Computed values

We ran TM on TiAl3-type InPd3 [I4/mmm, tetragonal] and found that its electronic DOS in a window of about ±0.4 eV centered on the Fermi energy is 0.575 states/eV per atom.

When bcc Ta is calculated with DFT-PBEsol, the electronic DOS in a window of about ±0.4 eV centered on the Fermi energy is 1.337 states/eV per atom.

When La substituting for Ta (site 2 of 2) in 1T'-TaTe2 [C2/m] (5.56% La) is calculated with optB88-vdW (remark: doubtful: the cells may differ in a second way, such as a distortion that only some of them made, so their differences needn't come from the stated change), the electronic DOS in a window of about ±0.4 eV centered on the Fermi energy is 0.436 states/eV per atom.

When VNi2Ga [P63/mmc] is calculated with r2SCAN+rVV10, the electronic DOS in a window of about ±0.4 eV centered on the Fermi energy is 0.730 states/eV per atom.

We ran DFT-HSE06 on Bi4AuPd2 [R-3m, rhombohedral] and found that its electronic DOS in a window of about ±0.4 eV centered on the Fermi energy is 0.335 states/eV per atom.

We ran DFT-PBEsol on the neutral S vacancy in CoTi3S6 [R-3, rhombohedral] (30-atom host supercell) and found that its electronic DOS in a window of about ±0.4 eV centered on the Fermi energy is 0.549 states/eV per atom.

When TmPd2In [Fm-3m] is calculated with OFR2, the electronic DOS in a window of about ±0.4 eV centered on the Fermi energy is 1.496 states/eV per atom, the spin polarisation near the Fermi level is -67.18 % and the largest on-site spin moment is 1.513 μB.

When a neutral Ge-on-Rh antisite (5-fold site) in Rh5Ge7 [I4mm] (36-atom cell) is calculated with DFT-PBEsol, the electronic DOS in a window of about ±0.4 eV centered on the Fermi energy is 0.356 states/eV per atom.

When Sn replacing In in InCrHf2 [P4/mmm, tetragonal] (1 in every 8 substituted) is calculated with HISS, the electronic DOS in a window of about ±0.4 eV centered on the Fermi energy is 0.324 states/eV per atom.

When Ag replacing Rh (site 2 of 3) in ZnRh5W4 [P4/mmm, tetragonal] (20% Ag doping) is calculated with AM05, the electronic DOS in a window of about ±0.4 eV centered on the Fermi energy is 0.581 states/eV per atom.

We ran DFT-r2SCAN on Eu4Zn7CuGa8 [I-42m] (remark: not the ground state; doubtful) and found that its electronic DOS in a window of about ±0.4 eV centered on the Fermi energy is 1.342 states/eV per atom.

We ran DFT-HSE06 on Ti substituting for Hf in HfPd3 [Pm-3m] (1 in 8) (remark: doubtful: the average over energy may be far from the value at the Fermi level itself, and can even change the other way) and found that its electronic DOS in a window of about ±0.4 eV centered on the Fermi energy is 0.110 states/eV per atom.

When Cd replacing Ga in Ga2Mg5 [C2/c, monoclinic] (1 in every 8 substituted) is calculated with DFT-HSE06, the electronic DOS in a window of about ±0.4 eV centered on the Fermi energy is 0.296 states/eV per atom.

We ran DFT (LDA) on Ir6NbTi5 [Immm, orthorhombic] and found that its electronic DOS in a window of about ±0.4 eV centered on the Fermi energy is 0.619 states/eV per atom.

We ran AM05 on Ni replacing Pd (12-fold site) in Pd5YSi [P4/mmm, tetragonal] (1 in every 20 substituted) and found that its electronic DOS in a window of about ±0.4 eV centered on the Fermi energy is 0.203 states/eV per atom.

When MgY2Rh4P3 [C222] is calculated with DFT-r2SCAN, the electronic DOS in a window of about ±0.4 eV centered on the Fermi energy is 0.413 states/eV per atom.

When NiRu3Mo2 [P-6m2, hexagonal] is calculated with OFR2, the electronic DOS in a window of about ±0.4 eV centered on the Fermi energy is 1.124 states/eV per atom, the spin polarisation near the Fermi level is -6.57 % and the largest on-site spin moment is 0.288 μB.

We ran DFT-PBEsol on neutral interstitial O in Au8Pd4Ca [C2/m, monoclinic] (26-atom host supercell) (remark: doubtful) and found that its electronic DOS in a window of about ±0.4 eV centered on the Fermi energy is 0.404 states/eV per atom.

We ran TM on a neutral Hf interstitial in Hf3Si2 [P4/mbm, tetragonal] (30-atom host supercell) and found that its electronic DOS in a window of about ±0.4 eV centered on the Fermi energy is 0.501 states/eV per atom.

We ran HISS on Cu2C3S3 [P-1, triclinic] (remark: doubtful: the average over energy may be far from the value at the Fermi level itself, and can even change the other way) and found that its electronic DOS in a window of about ±0.4 eV centered on the Fermi energy is 0.076 states/eV per atom.

When PtCo3Rh2Al6 [Amm2] is calculated with DFT-HSE06, the electronic DOS in a window of about ±0.4 eV centered on the Fermi energy is 0.254 states/eV per atom and the largest on-site spin moment is 1.516 μB.

When Pt5RhY2 [Pbam, orthorhombic] is calculated with DFT-HSE06, the electronic DOS in a window of about ±0.4 eV centered on the Fermi energy is 0.636 states/eV per atom.

We ran DFT-PBEsol on AlIn2Te4 [I-42m, tetragonal] and found that its electronic DOS in a window of about ±0.4 eV centered on the Fermi energy is 0.288 states/eV per atom, its elastic stiffness constant C11 is 47.57 GPa, its elastic stiffness constant C12 is 15.22 GPa, its elastic stiffness constant C13 is 15.27 GPa, its elastic stiffness constant C33 is 12.33 GPa and its elastic stiffness constant C44 is 14.50 GPa.

We ran DFT-r2SCAN on the neutral Zr vacancy in ordered Hf0.5Zr0.5Al2 [F-43m, cubic] (24-atom host supercell) and found that its electronic DOS in a window of about ±0.4 eV centered on the Fermi energy is 0.375 states/eV per atom.

When a neutral Al-on-Ni antisite (site 2 of 3) in Rh2Ni5Al7 [P2/m] (28-atom cell) is calculated with DFT (LDA), the electronic DOS in a window of about ±0.4 eV centered on the Fermi energy is 0.395 states/eV per atom.

When Sn6InCu3Au2 [R-3, rhombohedral] is calculated with optB86b-vdW, the electronic DOS in a window of about ±0.4 eV centered on the Fermi energy is 0.389 states/eV per atom.

When RuNi3Al4 [Cmmm] is calculated with AM05, the electronic DOS in a window of about ±0.4 eV centered on the Fermi energy is 0.471 states/eV per atom.

We ran r2SCAN+rVV10 on AuPd2Pt9 [P4/mmm, tetragonal] and found that its electronic DOS in a window of about ±0.4 eV centered on the Fermi energy is 1.374 states/eV per atom.

We ran DFT (LDA) on Zr replacing Hf (site 2 of 3) in Al2TaHf3C2 [P3m1, trigonal] (1 in every 12 substituted) and found that its electronic DOS in a window of about ±0.4 eV centered on the Fermi energy is 0.345 states/eV per atom.

We ran DFT-PBEsol on PtLaSi2 [C2/c, monoclinic] and found that its electronic DOS in a window of about ±0.4 eV centered on the Fermi energy is 0.369 states/eV per atom.

When In replacing Zn (site 3 of 3) in Ga3Zn4Ca2Si [P-4m2, tetragonal] (1 in every 12 substituted) is calculated with DFT-PBEsol, the electronic DOS in a window of about ±0.4 eV centered on the Fermi energy is 0.302 states/eV per atom.

We ran DFT-PBEsol on the neutral Ni vacancy (3-fold site) in Ni2Ti2HfSi3 [Pm, monoclinic] (32-atom host supercell) and found that its electronic DOS in a window of about ±0.4 eV centered on the Fermi energy is 0.832 states/eV per atom.